Computed values

Within r²SCAN+rVV10, a surface O atom (bonded to Si, and to Hf of the adsorbate; 0.3 Å below the adsorbate-free surface's top heavy atom; one of 2 alike) beside the adsorbed product of the step O-H* + O-Hf(OH)3* → (O)2Hf(OH)2* + H2O (earlier: HfCl4 binds at O-H and loses Cl as HCl, then H2O replaces the grafted group's Cl with OH, releasing HCl (three times)) on a-SiO2 functionalized with OH at 4.1 groups/nm² (at a coverage of 0.69/nm²) (remark: one small patch, and a learned potential made the glass; the surface is metastable, as it has a lower form; the product may have lower forms) is found to have a bond length O-Si of 1.61 Å and a bond length O-Hf (to the adsorbate) of 2.00 Å.
an N dangling bond (backed by three Ga) near the interface of Si3N4 on the polar faces of Al0.25Ga0.75N (1.0 Å into the Al0.25Ga0.75N from interface 2, the N face, (000-1), of Al0.25Ga0.75N against Si3N4, Fermi level at the VBM of Al0.25Ga0.75N, against H2 molecules) was studied in r²SCAN (remark: one site in one model; not checked against measurements), where its formation energy from the H-passivated site (charge 0) equals 2.27 eV and its formation energy from the H-passivated site (charge -1) equals 3.39 eV.
the gas-phase ion-pair formation e⁻ + TiH(NHMe)3 → TiH(NHMe)2⁻ + NHMe⁺ (rearranged) + e⁻ was studied in B2GP-PLYP-D3(BJ)//ωB97X-D3(BJ) (remark: not checked against measurements), where its thermochemical threshold energy at 0 K equals 9.64 eV.
Within r²SCAN-D4//PBE0-D3(BJ), the gas-phase reaction Ba(acac)2 → Ba(acac) + acac (acac: acetylacetonato) (remark: not checked against measurements) is found to have a bond dissociation enthalpy at 298 K of 462.2 kJ/mol.
A W_Zr center in zirconia (ZrO2) (space group P42/nmc) was studied in r²SCAN (remark: the spin is unsure), where its unpaired electrons (charge +2) equals 0.0, its unpaired electrons (charge +1) equals 1, its unpaired electrons (charge 0) equals 2, its unpaired electrons (charge -4) equals 0.0, its local moment on the W atom (charge +1, in its PAW sphere) equals 0.84 μB and its local moment on the W atom (charge 0, in its PAW sphere) equals 1.70 μB.
an O vacancy near the interface of amorphous Al2O3 on bixbyite In2O3(001) (1.2 Å into the amorphous Al2O3 from interface 1) was studied in r²SCAN (remark: one site in one model; shallow levels aren't counted; a lower structure may be missing), where its stable charge across the gap of bixbyite In2O3 equals 2 e.
An Y_Hf center in baddeleyite-type hafnium oxide (charge 0, spin 1/2, about C1 symmetry, nucleus: O with 2 Hf at 2.14 to 2.16 Å and 1 Y at 2.37 Å, with the most spin) was studied in HSE06 (remark: a lower, rearranged state exists), where its net p spin on the atom (in its PAW sphere) equals 0.638 electrons.
Within CCSD(T)//ωB97X-D3(BJ), gas-phase negative ion formation via e⁻ + CrO2Cl(NH2) → CrOCl(NH2)⁻ + O (remark: not checked against measurements; a large triples correction) is found to have a thermochemical threshold energy at 0 K of 3.02 eV.